First-principles data

Within GGA-PBE, the (11-20) 2H-SiC surface (space group P6_3mc) (9.3 Å film, hydrogen-capped) is found to have a surface energy referenced to the bulk and molecular H2 of -0.036 J m-2.
Within PET-MAD-S 1.6+D3(BJ) (machine-learned potential), the (10-10) surface of 4H-Ge (space group P63/mmc) (10.4 Å film, hydrogen-capped) is found to have a surface energy referenced to the bulk and molecular H2 of 0.488 J m-2.
The (001) surface of SiGe (space group C2/m) (6.7 Å film, hydrogen-capped) was studied in r²SCAN (remark: doubtful: it includes the strain energy of another functional's geometry), where its surface energy referenced to the bulk and molecular H2 equals 0.347 J m-2.